HSE06 on r2SCAN geometries gives an H atom (of a hydroxyl; nearest O at 0.989 and 1.72 Å; its O has Ga at 1.91 Å (which has 4 O), Zn at 2.19 Å (4 O), In at 2.37 Å (6 O)) at interstitial H (charge +1; as a hydroxyl; nearest metals Ga at 2.3 Å, Zn at 2.3 Å, Ga at 2.4 Å, Ga at 2.5 Å and In at 2.8 Å) in amorphous In-Ga-Zn oxide (In:Ga:Zn = 1:4:1) (remark: such values missed their lab check, which had only other elements; a learned potential made the glass) a C_Q (e²qQ/h) of ²H of 0.216 MHz and an asymmetry parameter of the nuclear quadrupole interaction of 0.04.
HSE06 on r2SCAN geometries gives an H atom (neighbours Zn at 1.65 Å (which has 3 O), Zn at 1.70 Å (3 O), Zn at 2.09 Å (2 O); nearest O at 2.63 and 2.64 Å) at an O vacancy holding one H (charge -1; as H on metal; the missing O was bonded to 4 Zn; nearest metals Zn at 1.6 Å, Zn at 1.8 Å, Zn at 2.1 Å, Zn at 2.3 Å and Zn at 3.1 Å) in a-Ga-Zn-O (cation ratio Ga:Zn = 1:5) (remark: such values missed their lab check, which had only other elements; a learned potential made the glass; it may ionize in a larger cell; metals trap two of the electrons, and in HSE06 such forms are almost never as stable as charge +1) a C_Q (e²qQ/h) of ²H of 0.051 MHz and an asymmetry parameter of the nuclear quadrupole interaction of 0.88.
LAK on r2SCAN geometries predicts that an H atom (neighbours Ga at 1.55 Å (which has 3 O); nearest O at 2.59 and 2.76 Å) at an O vacancy holding two H (charge 0; as one H on metal and a hydroxyl; the missing O was bonded to 2 In and 1 Ga; nearest metals Ga at 1.9 Å, In at 2.3 Å, In at 2.5 Å, Zn at 3.2 Å and Zn at 3.8 Å) in amorphous multicomponent oxide with In, Ga and Zn cations in a mole ratio of 5:1:6 (remark: such values missed their lab check, which had only other elements; a learned potential made the glass; it may ionize in a larger cell) has a C_Q (e²qQ/h) of ²H of 0.082 MHz and an asymmetry parameter of the nuclear quadrupole interaction of 0.10.
DFT (r2SCAN) gives an H atom (of a hydroxyl; nearest O at 0.991 and 1.72 Å; its O has In at 2.10 Å (which has 6 O), In at 2.11 Å (5 O), In at 2.25 Å (6 O)) at interstitial H (charge +1; as a hydroxyl; nearest metals In at 2.3 Å, In at 2.6 Å, In at 2.7 Å, In at 2.9 Å and In at 3.3 Å) in amorphous multicomponent oxide with In, Ga and Zn cations in a mole ratio of 3:1:1 (remark: such values missed their lab check, which had only other elements; a learned potential made the glass; includes a lasting rearrangement of the glass) a C_Q (e²qQ/h) of ²H of 0.216 MHz and an asymmetry parameter of the nuclear quadrupole interaction of 0.07.
DFT (r2SCAN) predicts that an H atom (of a hydroxyl; nearest O at 1.013 and 1.49 Å; its O has Zn at 1.98 Å (which has 4 O), In at 2.17 Å (6 O), Zn at 2.19 Å (5 O)) at interstitial H (charge +1; as a hydroxyl; nearest metals Zn at 2.4 Å, Zn at 2.5 Å, In at 2.5 Å, Ga at 2.7 Å and In at 2.7 Å) in amorphous multicomponent oxide with In, Ga and Zn cations in a mole ratio of 2:1:3 (remark: such values missed their lab check, which had only other elements; a learned potential made the glass; includes a lasting rearrangement of the glass) has a C_Q (e²qQ/h) of ²H of 0.157 MHz and an asymmetry parameter of the nuclear quadrupole interaction of 0.13.
HSE06 on r2SCAN geometries gives an H atom (of a hydroxyl; nearest O at 0.988 and 2.61 Å; its O has Zn at 2.02 Å (which has 4 O), In at 2.19 Å (5 O), In at 2.35 Å (6 O); H at 1.46 Å) at two interstitial H from a split H2 (charge 0; as one H on metal and a hydroxyl; the metals nearest to either H are In at 1.8 Å, Zn at 2.3 Å, In at 2.6 Å, In at 2.8 Å and In at 3.2 Å) in a-In-Zn-O (cation ratio In:Zn = 5:1) (remark: such values missed their lab check, which had only other elements; a learned potential made the glass) a C_Q (e²qQ/h) of ²H of 0.231 MHz and an asymmetry parameter of the nuclear quadrupole interaction of 0.03.
DFT (r2SCAN) predicts that an H atom (neighbours Ga at 1.66 Å (which has 4 O), Zn at 1.77 Å (4 O); nearest O at 2.43 and 2.48 Å) at an O vacancy holding one H (charge -1; as H on metal; the missing O was bonded to 2 In and 1 Zn; nearest metals In at 1.8 Å, In at 1.9 Å, Zn at 2.2 Å, Ga at 2.8 Å and Ga at 3.0 Å) in amorphous InGaZnO4 (a-InGaZnO4) (remark: such values missed their lab check, which had only other elements; a learned potential made the glass; the structure isn't a minimum in HSE06; it may ionize in a larger cell; metals trap two of the electrons, and in HSE06 such forms are almost never as stable as charge +1) has a C_Q (e²qQ/h) of ²H of 0.062 MHz and an asymmetry parameter of the nuclear quadrupole interaction of 0.28.
HSE06 on r2SCAN geometries gives an H atom (neighbours Ga at 1.57 Å (which has 3 O), Ga at 1.91 Å (4 O), Zn at 2.24 Å (3 O); nearest O at 2.47 and 2.57 Å; H at 2.18 Å) at an O vacancy holding two H (charge 0; as two H on metals; the missing O was bonded to 2 Ga and 1 Zn; nearest metals Ga at 1.7 Å, Zn at 1.8 Å, Ga at 2.1 Å, Ga at 3.0 Å and Ga at 3.3 Å) in a-Ga-Zn-O (cation ratio Ga:Zn = 2:1) (remark: such values missed their lab check, which had only other elements; a learned potential made the glass) a C_Q (e²qQ/h) of ²H of 0.090 MHz and an asymmetry parameter of the nuclear quadrupole interaction of 0.04.
HSE06 on r2SCAN geometries gives an H atom (neighbours Ga at 1.80 Å (which has 4 O), In at 1.84 Å (4 O); nearest O at 2.30 and 2.43 Å) at an O vacancy holding one H (charge +1; as H on metal; the missing O was bonded to 1 In and 2 Ga; nearest metals Ga at 1.6 Å, In at 2.1 Å, Ga at 2.1 Å, In at 3.5 Å and Ga at 3.7 Å) in a-In-Ga-O (cation ratio In:Ga = 1:1) (remark: such values missed their lab check, which had only other elements; a learned potential made the glass) a C_Q (e²qQ/h) of ²H of 0.045 MHz and an asymmetry parameter of the nuclear quadrupole interaction of 0.64.
DFT (r2SCAN) predicts that an H atom (neighbours Zn at 1.64 Å (which has 3 O), Ga at 1.79 Å (2 O); nearest O at 2.63 and 2.65 Å) at an O vacancy holding one H (charge -1; as H on metal; the missing O was bonded to 2 Ga and 1 Zn; nearest metals Ga at 1.4 Å, Ga at 2.0 Å, Zn at 2.0 Å, Ga at 3.3 Å and Ga at 3.5 Å) in amorphous Ga-Zn oxide (Ga:Zn = 1:1) (remark: such values missed their lab check, which had only other elements; a learned potential made the glass; metals trap two of the electrons; includes a lasting rearrangement of the glass) has a C_Q (e²qQ/h) of ²H of 0.068 MHz and an asymmetry parameter of the nuclear quadrupole interaction of 0.34.
HSE06 on r2SCAN geometries predicts that an H atom (of a hydroxyl; nearest O at 0.994 and 1.70 Å; its O has In at 2.24 Å (which has 3 O), In at 2.29 Å (5 O), In at 2.33 Å (7 O)) at interstitial H (charge -1; as a hydroxyl; nearest metals In at 2.6 Å, In at 2.6 Å, In at 2.6 Å, Ga at 2.8 Å and In at 2.9 Å) in a-In-Ga-O (cation ratio In:Ga = 2:1) (remark: such values missed their lab check, which had only other elements; a learned potential made the glass; it may ionize in a larger cell; metals trap two of the electrons, and in HSE06 such forms are almost never as stable as charge +1) has a C_Q (e²qQ/h) of ²H of 0.209 MHz and an asymmetry parameter of the nuclear quadrupole interaction of 0.04.
HSE06 on r2SCAN geometries gives an H atom (neighbours In at 1.78 Å (which has 4 O); nearest O at 2.46 and 2.57 Å) at an O vacancy holding one H (charge -1; as H on metal; the missing O was bonded to 1 In, 1 Ga and 2 Zn; nearest metals Zn at 1.5 Å, Ga at 1.7 Å, Zn at 2.0 Å, In at 2.6 Å and Ga at 3.5 Å) in amorphous multicomponent oxide with In, Ga and Zn cations in a mole ratio of 1:3:6 (remark: such values missed their lab check, which had only other elements; a learned potential made the glass; metals trap two of the electrons, and in HSE06 such forms are almost never as stable as charge +1) a C_Q (e²qQ/h) of ²H of 0.054 MHz and an asymmetry parameter of the nuclear quadrupole interaction of 0.20.